DFT results

compound & symmetry & case & theory & work function [eV] \\
\hline
RuSnSe & - & (010) film, about 9 Å thick (on the ordered crystal's own axes), with S for the outermost Se & HSE & 4.60 \\
TaWSi₄(1 1 0) slab & P4/mmm & thickness t = 9.1 Å & HSE & 4.23 \\